| compound | symmetry | system | functional | me* [m₀] |
|---|---|---|---|---|
| tungsten triselenide | P4/ncc, No. 130 | ε_biax = -1% in the (001) plane | GFN1-xTB (tight binding) | 1.07 |
| aluminium nitride | F-43m, No. 216 | - | GLLB-SC | 0.41 |